FeW3(PO4)6 (P1)
functional: r2SCAN+U
hole mass (at 20° from the normal to the ac plane): 9.2 m_e
hole mass (at 19° from a): 20 m_e
hole mass (at 22° from the normal to the ab plane): 24 m_e

Al3Ru4Mn (Pmmm, orthorhombic)
functional: r²SCAN
permittivity at 633 nm (ε1): -2.2
permittivity at 633 nm (ε2): 13

InAgBa (C2/m, monoclinic)
functional: r²SCAN
mean Bader charge (Ba): 1.19 e
mean Bader charge (Ag): -0.72 e
mean Bader charge (In): -0.47 e

LaBa4S5 (I4/m, tetragonal)
functional: r2SCAN+rVV10
volume: 31 Å³/atom